Simulation summary

We ran r²SCAN on Zr<sub>4</sub>TaGe<sub>3</sub> (No. 140) and found that its bulk elastic modulus is 143 GPa.